Within HSEsol, tetragonal RbCuZnTe2 (I-4m2, no. 119) is found to have a computed E_gap of 1.82 eV. Within HSE06 hybrid DFT, SrMg2P2 (I4/mmm) is found to have a computed E_gap of 1.23 eV. orthorhombic TlSbB2O6 (Ama2, no. 40) was studied in r2SCAN meta-GGA, where its computed E_gap equals 4.10 eV. Within r2SCAN meta-GGA, orthorhombic KMnRhS3 (Cmcm, no. 63) is found to have a computed E_gap of 0.10 eV. Within r2SCAN meta-GGA, rhombohedral Sr2Mg17 (R-3m, no. 166) is found to have a computed E_gap of 0.00 eV. tetragonal BaCuVSe4 (I-4, no. 82) was studied in DD-r2SCANH with spin-orbit coupling, where its computed E_gap equals 1.73 eV. Within HSE06 hybrid DFT, rhombohedral NaSbN2 (R-3m, no. 166) is found to have a computed E_gap of 2.85 eV. Within HSE06 hybrid DFT, hexagonal cesium platinide (P63/mmc, no. 194) is found to have a computed E_gap of 2.57 eV.